Calculated properties

RPBE on r2SCAN+rVV10 geometries gives a shorted capacitor of tetragonal (P4mm) PbTiO3 (001) between Ru(0001) electrodes (11 cation planes thick, ending in TiO2, hcp Ru strained to fit the film, abrupt single-domain model) (remark: not checked against measurements; a band edge is near the Fermi level in r2SCAN+rVV10, so carriers may spill into the film) an out-of-plane electric field Ez inside the film (negative if antiparallel to P) of -0.7 MV/cm. PBEsol on r2SCAN+rVV10 geometries predicts that the Al(001)/P4mm-PbTiO3(001)/Al(001) junction in short circuit (film of 16 cation layers, bottom termination TiO2, top termination PbO, face-centred cubic Al electrodes matched to the film lattice, ideal abrupt interfaces, single-domain, P directed away from the bottom interface) (remark: not checked against measurements; carriers spilled into the film in r2SCAN+rVV10, so barriers and fields reflect a pinned band edge, not the interface) has an out-of-plane electric field Ez inside the film (negative if antiparallel to P) of 1.3 MV/cm. TASK on r2SCAN+rVV10 geometries gives a ferroelectric Pca2_1 Hf0.5Zr0.5O2(001) film sandwiched between Ti-terminated TiC(111) electrodes under short-circuit conditions (film thickness 8 cation planes, ordered cation arrangement, misfit strain taken up by rock-salt TiC, sharp interfaces, no domain walls, P measured from cubic fluorite) (remark: not checked against measurements; the film became distorted at an interface) an out-of-plane electric field Ez inside the film (negative if antiparallel to P) of -3.5 MV/cm. r2SCAN+rVV10 gives the Rh(111)/wz-Ga0.67Sc0.33N(0001)/Rh(111) heterostructure under short-circuit conditions (monodomain ferroelectric 8 cation layers thick, fcc Rh strained to be commensurate with it, less abundant cation ordered into zigzag chains, sharp interfaces) (remark: not checked against measurements) an out-of-plane electric field Ez inside the film (negative if antiparallel to P) of 1.6 MV/cm. TASK on r2SCAN+rVV10 geometries predicts that a shorted capacitor of polar (Pca21) Hf0.5Zr0.5O2 (111) between Ru(0001) electrodes (6 cation planes thick, ordered alloy, hcp Ru strained to fit the film, abrupt single-domain model, polarization counted from cubic fluorite, with Ta in place of the metal of the electrode's first plane at its top interface, polarized toward the top interface) (remark: not checked against measurements; the film became distorted at an interface) has an out-of-plane electric field Ez inside the film (negative if antiparallel to P) of -4.1 MV/cm. PBEsol on r2SCAN+rVV10 geometries predicts that a shorted capacitor of polar (Pca21) ZrO2 (111) between Pd(111) electrodes (6 cation planes thick, fcc Pd strained to fit the film, abrupt single-domain model, polarization counted from cubic fluorite) (remark: not checked against measurements) has an out-of-plane electric field Ez inside the film (negative if antiparallel to P) of -1.0 MV/cm. RPBE on r2SCAN+rVV10 geometries predicts that a ferroelectric Pca2_1 Hf0.5Zr0.5O2(001) film sandwiched between Ti-terminated TiN(111) electrodes under short-circuit conditions (8 cation planes thick, ordered alloy, rock-salt TiN strained to fit the film, abrupt single-domain model, polarization counted from cubic fluorite, with Nb in place of all the outermost cations and 1/2 O added for each outermost cation at its top interface, polarized toward the top interface) (remark: not checked against measurements) has an out-of-plane electric field Ez inside the film (negative if antiparallel to P) of 1.9 MV/cm. LDA on r2SCAN+rVV10 geometries gives a P42/nmc-phase ZrO2(100) slab between two N-terminated TiN(111) contacts held at the same potential (8-cation-plane film at the polar phase's lattice, pseudocubic indices, 4-fold axis in-plane ∥ the polar phase's long axis, rock-salt TiN strained to fit the film, abrupt single-domain) (remark: not checked against measurements; an electrode reconstructed) a strength of the electric field in the film perpendicular to its plane of 0.0 MV/cm. TASK on r2SCAN+rVV10 geometries gives a shorted metal-ferroelectric-metal structure of Pca2_1 Hf0.5Zr0.5O2(001) with Mo(110) as top and bottom electrodes (8 cation layers thick, ordered alloy, bcc Mo strained to match the film, abrupt interfaces, single domain, polarization relative to cubic fluorite, 1/2 extra H per outermost cation at the top interface, P pointing away from that interface) (remark: not checked against measurements) an out-of-plane electric field Ez inside the film (negative if antiparallel to P) of 0.0 MV/cm. r2SCAN+rVV10 predicts that a shorted capacitor of monoclinic (P21/c) HfO2 (001) between O-ended RuO2(100) electrodes (8 cation planes thick, clamped to the polar phase's lattice, twofold axis a along the polar phase's long axis, rutile RuO2 strained to fit the film, single domain) (remark: not checked against measurements; an electrode reconstructed; an interface reacted) has a strength of the electric field in the film perpendicular to its plane of 0.0 MV/cm. PBEsol on r2SCAN+rVV10 geometries gives the Cu(001)/P4mm-PbZr0.5Ti0.5O3(001)/Cu(001) junction in short circuit (16 cation planes thick, ending in (Zr,Ti)O2 below and PbO above, ordered alloy, fcc Cu strained to fit the film, single domain, polarized away from the top interface) (remark: not checked against measurements; an interface reacted; a band edge may be pinned at the Fermi level) an out-of-plane electric field Ez inside the film (negative if antiparallel to P) of -2.1 MV/cm. r2SCAN+rVV10 gives a ferroelectric Pca2_1 ZrO2(001) film sandwiched between B-terminated ZrB2(0001) electrodes under short-circuit conditions (thickness 8 cation planes, AlB2-structured ZrB2 strained in plane to the ferroelectric, atomically sharp interfaces, monodomain, polarization with respect to the cubic fluorite phase) (remark: not checked against measurements) an out-of-plane electric field Ez inside the film (negative if antiparallel to P) of 2.8 MV/cm. LDA on r2SCAN+rVV10 geometries predicts that a shorted capacitor of polar (Pca21) HfO2 (001) between Au(111) electrodes (8 cation planes thick, fcc Au strained to fit the film, abrupt single-domain model, polarization counted from cubic fluorite) (remark: not checked against measurements; an electrode reconstructed) has an out-of-plane electric field Ez inside the film (negative if antiparallel to P) of 0.6 MV/cm. RPBE on r2SCAN+rVV10 geometries predicts that a shorted metal-ferroelectric-metal structure of Pca2_1 HfO2(001) with Mo(110) as top and bottom electrodes (8 cation planes thick, bcc Mo strained to fit the film, abrupt single-domain model, polarization counted from cubic fluorite, with 1/2 O removed and 1/2 N added for each outermost cation at its top interface, polarized away from the top interface) (remark: not checked against measurements) has an out-of-plane electric field Ez inside the film (negative if antiparallel to P) of 1.5 MV/cm. RPBE on r2SCAN+rVV10 geometries gives the Pd(001)/wz-Al0.67Sc0.33N(0001)/Pd(001) heterostructure under short-circuit conditions (monodomain ferroelectric 8 cation layers thick, fcc Pd strained to be commensurate with it, less abundant cation ordered into zigzag chains, sharp interfaces) (remark: not checked against measurements; the electrode is strained by up to 6.7%; an electrode reconstructed) an out-of-plane electric field Ez inside the film (negative if antiparallel to P) of -3.0 MV/cm. PBEsol on r2SCAN+rVV10 geometries predicts that a shorted metal-ferroelectric-metal structure of Pca2_1 HfO2(111) with Ru(0001) as top and bottom electrodes (6 cation planes thick, hcp Ru strained to fit the film, abrupt single-domain model, polarization counted from cubic fluorite, with 1/2 O added and 1/2 H added for each outermost cation at its top interface, polarized away from the top interface) (remark: not checked against measurements) has an out-of-plane electric field Ez inside the film (negative if antiparallel to P) of -1.2 MV/cm. TASK on r2SCAN+rVV10 geometries gives a shorted capacitor of polar (Pca21) Hf0.5Zr0.5O2 (001) between W(110) electrodes (8 cation planes thick, ordered alloy, bcc W strained to fit the film, abrupt single-domain model, polarization counted from cubic fluorite, with Mo in place of the metal of the electrode's first plane at its top interface, polarized toward the top interface) (remark: not checked against measurements) an out-of-plane electric field Ez inside the film (negative if antiparallel to P) of 0.5 MV/cm. RPBE on r2SCAN+rVV10 geometries gives a short-circuited MIM structure (insulator: wurtzite ZnO(0001), electrodes: RuAl(110)) (8 cation layers thick, CsCl-type RuAl strained to match the film, abrupt interfaces, single domain) (remark: not checked against measurements; the electrode is strained by up to 6.2%; an electrode reconstructed; carriers spilled into the film in r2SCAN+rVV10, so barriers and fields reflect a pinned band edge, not the interface) an out-of-plane electric field Ez inside the film (negative if antiparallel to P) of 5.9 MV/cm. r2SCAN+rVV10 predicts that a shorted capacitor of wurtzite Ga0.67Sc0.33N (0001) between Pd(111) electrodes (8 cation planes thick, ordered alloy with zigzag chains of the rarer cation, fcc Pd strained to fit the film, abrupt single-domain model) (remark: not checked against measurements) has an out-of-plane electric field Ez inside the film (negative if antiparallel to P) of -0.9 MV/cm.